Relaxed structures from a DFT study of N on Si's site at the C core of the Lomer edge dislocation in SiC (F-43m)

They can include metastable forms and reference structures, such as a clean host or a free molecule. Learned potentials proposed many of the starting structures, and made any amorphous part.

The defect in the dipole's cell (C280NSi279, charge +1), relaxed in r2SCAN:
560
Lattice="15.3561 -15.482 -1.5404 15.3562 15.482 1.5401 0 0 12.3218" pbc="T T T"
Si 15.266 -13.824 0.001
C 13.832 -12.664 0.002
C 16.933 -12.73 0.001
Si 15.736 -9.402 0.001
Si 18.82 -9.446 0
Si 12.725 -9.324 0.003
Si 9.728 -9.198 0.002
C 20.426 -8.355 0
C 14.265 -8.271 0.001
C 17.304 -8.309 0
C 8.189 -8.191 0.001
C 11.267 -8.205 0.002
Si 6.649 -5.156 0.001
Si 9.726 -5.155 0.001
Si 12.734 -5.068 0.001
Si 15.73 -4.989 0.001
Si 18.819 -4.95 0
Si 21.965 -4.882 -0.001
Si 25.121 -4.882 -0.001
C 8.187 -4.173 0.001
C 5.178 -4.056 0.001
C 11.197 -4.055 0.001
C 14.165 -3.904 0.001
C 17.215 -3.86 0
C 20.341 -3.789 -0.001
C 26.746 -3.788 0
C 23.545 -3.691 -0.002
Si 7.036 -1.035 0.001
Si 9.337 -1.035 0.001
Si 4.171 -0.675 0.001
Si 12.201 -0.675 0.001
Si 1.117 -0.582 0.002
Si 15.256 -0.582 0
Si 18.364 -0.517 -0.001
Si 28.725 -0.518 0.001
Si 21.559 -0.369 0.005
Si 25.552 -0.352 0.029
C 15.054 -14.908 1.542
Si 14.052 -11.574 1.541
Si 17.109 -11.636 1.541
C 18.748 -10.564 1.54
C 15.645 -10.498 1.539
C 12.65 -10.394 1.531
Si 8.188 -7.176 1.541
Si 11.271 -7.181 1.542
Si 14.282 -7.197 1.54
Si 17.32 -7.195 1.54
Si 20.432 -7.207 1.539
Si 23.543 -7.21 1.539
C 6.641 -6.174 1.541
C 9.734 -6.173 1.542
C 12.776 -6.116 1.541
C 15.784 -6.084 1.54
C 18.864 -6.076 1.54
C 21.987 -6.036 1.539
Si 8.187 -3.17 1.542
Si 5.25 -3.013 1.541
Si 11.125 -3.012 1.542
Si 14.042 -2.819 1.541
Si 17.098 -2.758 1.54
Si 20.257 -2.668 1.54
Si 26.837 -2.669 1.54
Si 23.548 -2.542 1.538
C 6.77 -2.045 1.541
C 9.603 -2.045 1.541
C 3.926 -1.757 1.541
C 12.448 -1.756 1.541
C 15.469 -1.669 1.54
C 18.567 -1.611 1.54
C 28.527 -1.612 1.541
C 21.786 -1.479 1.538
C 25.322 -1.474 1.54
Si 6.224 1.436 1.541
Si 10.146 1.436 1.541
Si 3.026 1.597 1.541
Si 13.337 1.598 1.54
Si 16.435 1.66 1.54
Si 27.556 1.729 1.546
Si 19.47 1.751 1.54
Si 22.312 2.068 1.533
C 8.184 2.411 1.54
C 4.764 2.655 1.54
C 11.602 2.655 1.54
C 14.777 2.755 1.54
C 17.845 2.823 1.54
C 20.763 3.03 1.535
Si 6.618 5.943 1.54
Si 9.753 5.943 1.54
Si 12.907 6.038 1.54
Si 15.989 6.083 1.54
Si 19.001 6.159 1.539
Si 22.013 6.273 1.54
C 8.186 7.109 1.54
C 11.301 7.128 1.54
C 14.422 7.176 1.54
C 17.462 7.213 1.54
C 20.471 7.268 1.54
Si 18.998 10.411 1.54
Si 12.912 10.533 1.539
Si 16.001 10.492 1.54
C 14.516 11.622 1.54
C 17.567 11.575 1.541
N 24.807 2.239 1.61
C 26.171 2.944 1.569
C 23.714 3.199 1.551
Si 25.566 -0.326 3.036
C 24.396 1.166 2.995
Si 15.312 -13.822 3.083
C 13.91 -12.656 3.083
C 16.961 -12.727 3.082
Si 15.74 -9.401 3.08
Si 18.822 -9.445 3.08
Si 12.727 -9.325 3.08
Si 9.728 -9.199 3.087
C 20.428 -8.355 3.08
C 14.267 -8.272 3.077
C 17.307 -8.308 3.08
C 8.188 -8.195 3.08
C 11.268 -8.206 3.081
Si 6.649 -5.158 3.081
Si 9.726 -5.157 3.082
Si 12.734 -5.068 3.081
Si 15.73 -4.989 3.08
Si 18.819 -4.95 3.08
Si 21.966 -4.882 3.079
Si 25.121 -4.882 3.079
C 8.187 -4.174 3.082
C 5.178 -4.057 3.081
C 11.197 -4.056 3.082
C 14.165 -3.905 3.081
C 17.216 -3.86 3.08
C 20.341 -3.789 3.079
C 26.746 -3.788 3.078
C 23.545 -3.69 3.078
Si 7.036 -1.036 3.081
Si 9.338 -1.035 3.082
Si 4.173 -0.676 3.081
Si 12.202 -0.675 3.081
Si 1.121 -0.582 3.08
Si 15.258 -0.582 3.081
Si 18.37 -0.516 3.081
Si 28.734 -0.519 3.082
Si 21.586 -0.362 3.07
C 5.891 0.378 3.081
C 10.482 0.378 3.081
C 2.789 0.514 3.081
C 13.584 0.515 3.081
C 16.68 0.575 3.08
C 19.792 0.67 3.081
C 27.316 0.663 3.087
C 22.807 1.087 3.058
Si 8.185 3.576 3.08
Si 4.899 3.76 3.08
Si 11.471 3.761 3.08
Si 14.615 3.848 3.08
Si 17.668 3.913 3.08
Si 20.623 4.089 3.078
Si 26.447 4.087 3.095
Si 23.569 4.273 3.091
C 6.591 4.782 3.08
C 9.78 4.782 3.08
C 12.977 4.92 3.08
C 16.077 4.989 3.079
C 19.07 5.098 3.076
C 22.036 5.243 3.061
C 25.071 5.275 3.083
Si 11.297 8.276 3.08
Si 14.408 8.288 3.08
Si 17.448 8.284 3.079
Si 20.463 8.295 3.079
C 9.743 9.446 3.079
C 12.865 9.407 3.08
C 15.946 9.398 3.08
C 18.957 9.361 3.08
Si 14.636 12.722 3.081
Si 17.69 12.661 3.081
C 16.263 13.812 3.081
C 15.064 -14.908 4.622
Si 14.074 -11.565 4.624
Si 17.121 -11.633 4.622
C 18.756 -10.562 4.621
C 15.661 -10.491 4.622
C 12.678 -10.373 4.625
Si 8.187 -7.18 4.622
Si 11.273 -7.183 4.623
Si 14.283 -7.198 4.62
Si 17.322 -7.195 4.62
Si 20.433 -7.206 4.62
Si 23.543 -7.21 4.62
C 6.641 -6.176 4.621
C 9.734 -6.176 4.621
C 12.777 -6.117 4.621
C 15.785 -6.085 4.62
C 18.865 -6.076 4.62
C 21.988 -6.035 4.619
Si 8.187 -3.171 4.622
Si 5.25 -3.014 4.621
Si 11.124 -3.013 4.622
Si 14.042 -2.82 4.621
Si 17.096 -2.759 4.62
Si 20.256 -2.663 4.617
Si 26.827 -2.653 4.609
Si 23.542 -2.53 4.614
C 6.77 -2.046 4.621
C 9.603 -2.046 4.622
C 3.927 -1.758 4.621
C 12.447 -1.757 4.621
C 15.468 -1.67 4.621
C 18.563 -1.611 4.62
C 28.526 -1.61 4.62
C 21.779 -1.47 4.614
C 25.301 -1.438 4.594
Si 6.231 1.436 4.621
Si 10.144 1.436 4.621
Si 3.044 1.597 4.622
Si 13.332 1.598 4.621
Si 16.423 1.66 4.621
Si 19.446 1.755 4.622
Si 27.652 1.755 4.628
Si 22.266 2.092 4.618
Si 24.847 2.115 4.622
C 8.186 2.409 4.621
C 4.774 2.655 4.621
C 11.599 2.656 4.621
C 14.769 2.756 4.621
C 17.825 2.826 4.62
C 20.711 3.045 4.617
C 26.395 3.053 4.636
C 23.55 3.33 4.632
Si 6.619 5.943 4.62
Si 9.753 5.943 4.62
Si 12.906 6.038 4.62
Si 15.988 6.083 4.62
Si 19 6.158 4.617
Si 22.013 6.266 4.615
C 8.186 7.11 4.62
C 11.3 7.128 4.62
C 14.421 7.176 4.62
C 17.461 7.213 4.618
C 20.471 7.264 4.613
Si 18.998 10.41 4.62
Si 12.911 10.533 4.62
Si 16.001 10.492 4.62
C 14.516 11.622 4.62
C 17.567 11.575 4.62
C 24.354 1.065 6.139
Si 15.314 -13.822 6.162
C 13.913 -12.654 6.163
C 16.965 -12.726 6.162
Si 15.746 -9.398 6.163
Si 18.825 -9.444 6.161
Si 12.738 -9.316 6.165
Si 9.731 -9.2 6.164
C 20.43 -8.354 6.161
C 14.275 -8.265 6.164
C 17.311 -8.306 6.162
C 8.188 -8.194 6.163
C 11.272 -8.205 6.164
Si 6.649 -5.16 6.162
Si 9.725 -5.159 6.162
Si 12.734 -5.07 6.162
Si 15.729 -4.991 6.162
Si 18.819 -4.949 6.16
Si 21.965 -4.879 6.158
Si 25.119 -4.877 6.157
C 8.187 -4.176 6.162
C 5.178 -4.059 6.162
C 11.196 -4.057 6.162
C 14.164 -3.906 6.162
C 17.214 -3.861 6.161
C 20.34 -3.787 6.158
C 26.741 -3.779 6.153
C 23.544 -3.685 6.156
Si 7.037 -1.037 6.162
Si 9.337 -1.036 6.162
Si 4.176 -0.676 6.162
Si 12.199 -0.675 6.161
Si 1.125 -0.584 6.162
Si 15.251 -0.582 6.161
Si 18.354 -0.516 6.161
Si 28.734 -0.517 6.162
Si 21.546 -0.364 6.159
Si 25.538 -0.361 6.153
C 5.894 0.378 6.161
C 10.48 0.378 6.161
C 2.795 0.514 6.162
C 13.579 0.515 6.161
C 16.668 0.575 6.161
C 19.764 0.671 6.161
C 27.324 0.673 6.163
C 22.726 1.069 6.154
Si 8.187 3.576 6.161
Si 4.905 3.76 6.161
Si 11.469 3.761 6.161
Si 14.61 3.849 6.161
Si 17.659 3.917 6.16
Si 20.61 4.101 6.16
Si 26.483 4.108 6.173
Si 23.546 4.297 6.17
C 6.594 4.782 6.161
C 9.779 4.782 6.161
C 12.974 4.921 6.161
C 16.071 4.991 6.16
C 19.057 5.106 6.159
C 22.015 5.269 6.161
C 25.076 5.273 6.165
Si 11.296 8.277 6.16
Si 14.407 8.288 6.16
Si 17.447 8.284 6.159
Si 20.463 8.292 6.158
C 9.742 9.447 6.159
C 12.864 9.408 6.16
C 15.945 9.398 6.16
C 18.957 9.359 6.159
Si 14.635 12.722 6.161
Si 17.69 12.66 6.161
C 16.264 13.812 6.161
C 15.062 -14.908 7.701
Si 14.072 -11.567 7.703
Si 17.12 -11.634 7.702
C 18.755 -10.562 7.702
C 15.659 -10.492 7.703
C 12.674 -10.377 7.706
Si 8.187 -7.18 7.704
Si 11.272 -7.183 7.704
Si 14.282 -7.199 7.706
Si 17.322 -7.194 7.703
Si 20.433 -7.205 7.701
Si 23.543 -7.208 7.7
C 6.641 -6.176 7.704
C 9.733 -6.176 7.704
C 12.777 -6.117 7.704
C 15.784 -6.085 7.704
C 18.865 -6.074 7.701
C 21.987 -6.033 7.7
Si 8.187 -3.171 7.702
Si 5.25 -3.015 7.702
Si 11.124 -3.013 7.702
Si 14.04 -2.82 7.702
Si 17.094 -2.76 7.701
Si 20.253 -2.667 7.7
Si 26.83 -2.664 7.698
Si 23.541 -2.536 7.698
C 6.77 -2.047 7.702
C 9.603 -2.046 7.702
C 3.928 -1.758 7.702
C 12.446 -1.757 7.702
C 15.465 -1.67 7.701
C 18.559 -1.612 7.7
C 28.527 -1.611 7.701
C 21.77 -1.477 7.699
C 25.314 -1.475 7.696
Si 6.232 1.436 7.701
Si 10.142 1.436 7.701
Si 3.046 1.597 7.702
Si 13.329 1.598 7.701
Si 16.417 1.661 7.701
Si 19.436 1.758 7.7
Si 27.651 1.757 7.703
Si 22.252 2.088 7.695
Si 24.832 2.089 7.694
C 8.186 2.409 7.701
C 4.776 2.655 7.702
C 11.597 2.656 7.701
C 14.765 2.757 7.701
C 17.817 2.828 7.701
C 20.701 3.048 7.698
C 26.386 3.047 7.706
C 23.544 3.321 7.701
Si 6.621 5.944 7.701
Si 9.753 5.944 7.701
Si 12.904 6.039 7.701
Si 15.985 6.085 7.701
Si 18.994 6.163 7.7
Si 22.002 6.278 7.702
C 8.187 7.111 7.701
C 11.299 7.129 7.701
C 14.418 7.178 7.701
C 17.457 7.216 7.701
C 20.462 7.273 7.702
Si 18.999 10.407 7.702
Si 12.908 10.538 7.697
Si 16.001 10.491 7.701
C 14.516 11.622 7.701
C 17.568 11.573 7.701
Si 15.308 -13.823 9.241
C 13.905 -12.659 9.243
C 16.959 -12.728 9.242
Si 15.738 -9.402 9.245
Si 18.821 -9.445 9.242
Si 9.728 -9.202 9.241
C 20.427 -8.354 9.241
C 14.264 -8.274 9.25
C 17.306 -8.308 9.243
C 8.188 -8.196 9.246
C 11.267 -8.207 9.246
Si 6.649 -5.157 9.243
Si 9.725 -5.156 9.242
Si 12.734 -5.068 9.243
Si 15.729 -4.989 9.243
Si 18.818 -4.949 9.242
Si 21.965 -4.88 9.241
Si 25.119 -4.879 9.241
C 8.187 -4.174 9.242
C 5.178 -4.057 9.242
C 11.196 -4.056 9.243
C 14.164 -3.905 9.243
C 17.214 -3.86 9.242
C 20.34 -3.788 9.242
C 26.743 -3.782 9.243
C 23.543 -3.688 9.241
Si 7.037 -1.037 9.242
Si 9.337 -1.036 9.242
Si 4.175 -0.676 9.242
Si 12.198 -0.675 9.242
Si 1.124 -0.584 9.242
Si 15.25 -0.582 9.241
Si 18.352 -0.517 9.24
Si 28.732 -0.517 9.241
Si 21.543 -0.364 9.238
Si 25.536 -0.366 9.24
C 5.894 0.378 9.242
C 10.48 0.378 9.242
C 2.794 0.514 9.242
C 13.579 0.515 9.241
C 16.667 0.575 9.241
C 19.762 0.672 9.239
C 27.321 0.671 9.242
C 22.724 1.067 9.233
C 24.349 1.059 9.24
Si 8.186 3.576 9.242
Si 4.904 3.76 9.242
Si 11.469 3.761 9.241
Si 14.61 3.85 9.241
Si 17.658 3.917 9.24
Si 20.608 4.102 9.237
Si 26.479 4.103 9.242
Si 23.546 4.295 9.235
C 6.594 4.782 9.241
C 9.779 4.783 9.241
C 12.973 4.921 9.241
C 16.07 4.991 9.241
C 19.056 5.107 9.241
C 22.016 5.267 9.243
C 25.076 5.271 9.243
Si 11.296 8.279 9.24
Si 14.406 8.29 9.241
Si 17.446 8.284 9.242
Si 20.464 8.291 9.246
C 12.861 9.412 9.24
C 15.945 9.399 9.242
C 18.958 9.359 9.245
C 9.742 9.45 9.24
Si 14.636 12.722 9.242
Si 17.691 12.659 9.242
C 16.265 13.81 9.242
Si 12.723 -9.33 9.251
C 15.048 -14.908 10.782
Si 14.049 -11.576 10.785
Si 17.107 -11.636 10.783
C 18.747 -10.564 10.782
C 15.643 -10.499 10.785
C 12.642 -10.402 10.802
Si 8.188 -7.176 10.783
Si 11.271 -7.181 10.784
Si 14.281 -7.198 10.785
Si 17.32 -7.195 10.783
Si 20.431 -7.206 10.781
Si 23.542 -7.21 10.781
C 6.642 -6.174 10.783
C 9.734 -6.173 10.783
C 12.776 -6.116 10.784
C 15.783 -6.085 10.783
C 18.864 -6.076 10.782
C 21.987 -6.035 10.781
Si 8.187 -3.17 10.782
Si 5.249 -3.013 10.783
Si 11.124 -3.012 10.783
Si 14.041 -2.819 10.782
Si 17.095 -2.759 10.782
Si 20.253 -2.665 10.782
Si 26.829 -2.66 10.786
Si 23.542 -2.535 10.782
C 6.77 -2.045 10.783
C 9.603 -2.045 10.783
C 3.926 -1.757 10.783
C 12.447 -1.756 10.782
C 15.467 -1.669 10.782
C 18.561 -1.611 10.781
C 28.524 -1.61 10.783
C 21.774 -1.47 10.783
C 25.304 -1.457 10.792
Si 6.23 1.436 10.782
Si 10.143 1.436 10.782
Si 3.042 1.597 10.782
Si 13.331 1.598 10.782
Si 16.421 1.661 10.781
Si 19.442 1.755 10.777
Si 27.645 1.751 10.78
Si 22.256 2.097 10.765
Si 24.836 2.098 10.767
C 8.185 2.409 10.782
C 4.773 2.655 10.782
C 11.598 2.656 10.782
C 14.768 2.756 10.781
C 17.822 2.826 10.781
C 20.705 3.047 10.778
C 26.384 3.043 10.783
C 23.548 3.324 10.772
Si 6.619 5.944 10.782
Si 9.753 5.944 10.781
Si 12.905 6.039 10.781
Si 15.988 6.083 10.782
Si 19 6.158 10.783
Si 22.016 6.261 10.791
C 8.186 7.111 10.781
C 11.3 7.129 10.781
C 14.42 7.177 10.781
C 17.461 7.214 10.783
C 20.473 7.262 10.791
Si 18.998 10.41 10.783
Si 12.909 10.536 10.782
Si 16 10.493 10.782
C 14.515 11.623 10.782
C 17.567 11.575 10.783
C 5.89 0.378 12.322
C 10.482 0.378 12.322
C 2.787 0.514 12.322
C 13.583 0.515 12.322
C 16.676 0.575 12.321
C 19.784 0.669 12.319
C 27.299 0.662 12.321
C 22.788 1.072 12.305
C 24.318 1.059 12.301
Si 8.185 3.576 12.322
Si 4.898 3.76 12.322
Si 11.471 3.761 12.322
Si 14.615 3.848 12.322
Si 17.668 3.913 12.321
Si 20.622 4.09 12.32
Si 26.435 4.072 12.332
Si 23.579 4.259 12.321
C 6.591 4.782 12.322
C 9.779 4.782 12.322
C 12.977 4.92 12.322
C 16.077 4.989 12.322
C 19.07 5.099 12.324
C 22.043 5.234 12.345
C 25.071 5.273 12.324
Si 11.297 8.277 12.321
Si 14.408 8.288 12.322
Si 17.448 8.285 12.322
Si 20.463 8.295 12.324
C 9.742 9.447 12.321
C 12.864 9.408 12.321
C 15.946 9.398 12.322
C 18.957 9.361 12.323
Si 14.634 12.723 12.323
Si 17.689 12.661 12.323
C 16.263 13.812 12.323
